First-principles data

Calculations on a top Hf atom (originally bonded to 6 F; already out on the surface, 6.3 Å from its lattice site) carrying 4 CF3COO (the surface has 4 F fewer) on HfO2(-111) (monoclinic, fluorinated surface, 18.3 F/nm²) (1.31 nm² supercell with the surface rebuilt) with r2SCAN+rVV10 (remark: crowded by its periodic images; includes a rearrangement of the surface; the surface has many rebuilt forms, and lower ones may exist; the surface is metastable, as it has a lower form) yield an atomic charge of Hf from Bader analysis of 2.89 e, a summed ligand Bader charge of -2.85 e, an outward displacement of the Hf atom of -0.42 Å, a shortest Hf–surface bond length of 2.13 Å and a CN of Hf to the surface (remaining bonds, excluding ligands) of 2.